Calculated properties

Q: What does r2SCAN meta-GGA give for (100) cleavage with W replacing Ti atoms at the fracture plane in cubic TiN (Fm-3m) (2.79 W/nm² (1 per 4 in-plane primitive cells), charge-neutral cell, cleaved between planes 2.12 Å apart, Ti and N in the outermost layer of both faces) (remark: not checked against measurements)?
A: The change in unrelaxed cleavage energy per W atom with respect to the pristine crystal is 0.13 eV, the critical cleavage stress σ_c for rigid separation is 33.8 GPa and the relative shift of the maximum traction from the pure-crystal value is 5.7 %.